HSE06 on r²SCAN geometries run on amorphous phase of In-Ga-Zn-O with 1:3:6 cation stoichiometry, O atom (neighbours Zn at 1.97 Å (which has 4 O), Zn at 1.98 Å (3 O), Zn at 2.03 Å (4 O), In at 2.14 Å (3 O); 3.14 Å from the defect) at an O vacancy holding one H (charge 0; as H on metal; the missing O was bonded to 4 Zn; nearest metals Zn at 1.8 Å, Zn at 2.2 Å, Zn at 2.8 Å, Zn at 2.9 Å and In at 3.4 Å) (remark: a learned potential made the glass; it may ionize in a larger cell; this form is never the stable one in HSE06) finished: spin-up minus spin-down s-electron count in the atomic PAW sphere = 0.015 electrons, p-projected spin density integrated over the atomic PAW sphere = 0.082 electrons
PBEsol on HSE06 geometries run on wurtzite gallium(III) nitride (P63mc), nearest-neighbor H(i)–Li(Ga) pair, charge 0, spin 1/2, about Cs symmetry, nucleus: N with 3 Ga at 1.94 to 1.98 Å and 1 Li at 2.12 Å, with the most spin finished: ¹⁴N Fermi contact hyperfine constant = 11.2 MHz, ¹⁴N anisotropic hyperfine constant b (A∥ = a + 2b) = 19.0 MHz, ¹⁴N quadrupole coupling constant e²qQ/h = 1.16 MHz, local spin population from Voronoi analysis = 0.411 electrons
r²SCAN with HSE06 band edges run on monoclinic boron carbide (Cm), Au(i) defect (remark: a lower state may be missing; spin-orbit coupling matters here, and is left out; less sure for a partly filled d or f shell; a charge may not be stable; an unsure finite-size correction; the host's gap may be too narrow) finished: (+/2+) charge transition level above the VBM = 0.03 eV, (+/2+) charge transition level below the CBM = 3.77 eV
DFT-HSE06 run on bixbyite indium(III) oxide (Ia-3), nearest-neighbor Mo(In)–Ga(In) pair, charge +2, spin 1/2, on the In site with 6 O at a mean 2.19 Å and the In site with 6 O at a mean 2.19 Å, about C1 symmetry, nucleus: In with 6 O at 2.12 to 2.29 Å, 3.38 Å from the atom with the most spin finished: e²Qq/h of ¹¹⁵In = 122 MHz, electric field gradient asymmetry parameter = 0.77, local spin population from Voronoi analysis = 0.009 electrons, site-projected net spin of s character (PAW sphere) = 0.007 electrons, p-projected spin magnetization within the atom's PAW sphere = 0.004 electrons, d-projected spin magnetization within the atom's PAW sphere = 0.001 electrons
PBEsol + Landauer transport run on Mg-decorated (20-21)[1-210] symmetric tilt grain boundary in hcp Ru, substituted for Ru, areal solute concentration 1.39 atoms/nm² (remark: the same calculation in r2SCAN missed its lab check on pure metals' clean boundaries; may not be converged) finished: impurity-induced excess boundary resistance (resistance × area) = 0.101 fΩ m², ASR (area-specific resistance) = 0.573 fΩ m², mean electron reflectivity = 46.1 %, Landauer G/A = 0.8049 ×10¹⁵ S/m²
rev-vdW-DF2 run on Al(CH3)3/RuAl(100) (Al termination, CO precoverage 11.2 nm⁻²), in-plane cell area 1.07 nm² (remark: this method missed its lab check on clean surfaces; it may split as it lands) finished: energy of adsorption (negative = exothermic) = -0.30 eV
ωB97X-D3(BJ) run on pre-reactive complex in the gas-phase insertion reaction of MoI4 with SiF2 to give Mo(SiF2I)I3, 2S+1 = 3 finished: r_Mo–I (bond cleaved in the reaction) = 2.61 angstrom, Mayer bond order for the molybdenum–iodine bond that undergoes cleavage in the reaction = 0.99, d(Mo–Si) for the bond formed by the reaction = 3.49 angstrom, Mo–Si Mayer BO (bond made in the reaction) = 0.05, d(Si–I) for the bond formed by the reaction = 2.93 angstrom, Si–I Mayer BO (bond made in the reaction) = 0.39
r²SCAN ΔSCF on r²SCAN+rVV10 geometries run on clean (111) surface of platinum, surface Pt atom (bonded to H and 9 Pt; level with the adsorbate-free surface's top heavy atom; one of 4 alike) beside reacted SiH3(NiPr2) (split into C6H14NSi (on Pt) and 3 × H (on Pt)), surface coverage 0.94 nm⁻² (remark: its lab check passed, but had no case like this; other products may be lower) finished: EB(Pt 4f7/2) (EF = 0, calibrated to one experimental line) = 70.88 eV, Pt 4f7/2 relative binding energy (substrate line set to zero) = -0.19 eV, initial-state Pt 4f7/2 chemical shift referenced to the substrate signal = -0.39 eV, final-state term of ΔEB(Pt 4f7/2) relative to the substrate peak = 0.20 eV
r²SCAN with semicore states run on amorphous In-Ga-O with In:Ga = 2:1, In atom (bonded to 7 O at 2.15 to 2.60 Å), defect-free, melt-quenched sample 5 (remark: such values missed their lab check, which had only other elements; a learned potential made the glass) finished: ¹¹⁵In NMR quadrupolar coupling parameter C_Q = 234 MHz
DFT-HSE06 run on wurtzite AlN (P63mc), B on Al's site next to Y on Al's site, charge -1, spin 1/2, about Cs symmetry, nucleus: N with 1 B at 1.59 Å and 3 Al at 1.91 to 1.92 Å, 1.59 Å from the atom with the most spin, mean of 2 alike finished: ¹⁴N Fermi contact hyperfine constant = 14.0 MHz, ¹⁴N anisotropic hyperfine constant b (A∥ = a + 2b) = 1.91 MHz, ¹⁴N quadrupole coupling constant e²qQ/h = 1.44 MHz, electric field gradient asymmetry parameter = 0.11, local spin population from Voronoi analysis = 0.045 electrons, site-projected net spin of s character (PAW sphere) = 0.004 electrons
r²SCAN+rVV10 run on borophosphosilicate glass with three B and two P to 14 Si (modelled as Si28B6P4O75), reaction Si-O + HBr → Si-Br + H-O of one molecule with one Si-O bond, at one 1.61 Å bond picked as typical, with the attacked Si bonded to 4 O, and the leaving O to 2 Si at an angle of 150° to the bond, before the molecule comes (remark: the glass is a bond-switching model) finished: atoms-in-molecules (AIM) charge on the Si undergoing attack = 3.27 e, QTAIM charge of the leaving O atom = -1.63 e
r²SCAN+rVV10 run on wurtzite GaN co-doped with Be (4.17% of cation sites) and Zr (4.17% of cation sites), cell and ions relaxed to zero stress, single Ga44Be2Zr2N48 SQS cell (remark: not checked against measurements) finished: √(C33^D/ρ) = 7.99 km/s
DD-PBE0 on HSE06 geometries run on cubic indium(III) phosphide (F-43m), nearest-neighbor Va(In)–P(In) pair, charge 0, spin 1/2, about Cs symmetry, nucleus: P with 4 In at 2.56 to 2.57 Å, 4.06 Å from the atom with the most spin (remark: a lower, rearranged state exists) finished: local spin population from Voronoi analysis = 0.041 electrons
rev-vdW-DF2 run on a single H adatom on monolayer MoTe2 (remark: not checked against measurements; the program warned about an electronic state) finished: adatom adsorption energy, E_ads = E(slab+atom) − E(slab) − E(atom) = -1.622 eV
ωB97X-D3(BJ) run on gas-phase ligand exchange Sn(N(CH3)2)4 + Zn(C2H5)2 → Sn(N(CH3)2)3(C2H5) + Zn(N(CH3)2)(C2H5) finished: entropy of activation at 298 K and 1 bar (singlet pathway, from separated reactants) = -221.7 J/(mol K), zero-point energy of the singlet transition state relative to the separated reactants = 9.2 kJ/mol
DD-PBE0 on HSE06 geometries run on ZB gallium(III) arsenide, nearest-neighbor Va(Ga)–Te(As) pair, charge -1, spin 1/2, about Cs symmetry, nucleus: Ga with 4 As at 2.45 to 2.48 Å, 2.45 Å from the atom with the most spin, mean of 2 alike (remark: sensitive to the k-mesh) finished: local spin population from Voronoi analysis = 0.019 electrons